First-principles data

We ran RPBE ΔSCF on r2SCAN+rVV10 geometries on a B atom (bonded to 3 H, and to 3 Ru of the surface) of intact adsorbed BH3 on Ru(0001)-(2×2) with 0.25 ML of O in hcp sites (coverage 0.99 per nm²) (remark: not checked against measurements; at best metastable, as a reacted form is lower) and found that its core-level B 1s binding-energy shift (relative to B bonded to 3 H in gaseous BH3, after adding the adsorbate-free surface's work function) is -4.48 eV.
When C replacing N neighboring a N-site vacancy in BN (F-43m, no. 216) (charge 0, atom: B with 1 C at 1.51 Å and 2 N at 1.52 Å, 1.5 Å from the defect) is calculated with PBEsol ΔSCF on r2SCAN geometries (remark: such values missed their lab check, which had only other elements), the core-level B 1s binding-energy shift (relative to the perfect crystal) is -1.32 eV.